Calculated properties

ordered HgS0.5Se0.25Te0.25 in P1, P1-type order, 58% pairs of dissimilar atoms
functional: DFT (PBEsol)
relative energy vs. the Cm ordering with 46% heteroatomic pairs: -7.555 meV per atom

α-tungsten monoboride, -1.5% uniaxial deformation along [001]
functional: DFT (r2SCAN)
mean lateral strain ε_lat: 0.430 %

rock-salt InN in Fm-3m
functional: DFT (r2SCAN)
Hill shear modulus: 108.8 GPa
E_VRH: 274.0 GPa
stiffness matrix element C11: 296.4 GPa
stiffness matrix element C12: 135.7 GPa
stiffness matrix element C44: 133.4 GPa

CaH2O2, ultrathin sheet, both in-plane lattice constants changed by +3%
functional: revPBE+D3(BJ)
ionisation energy: 4.87 eV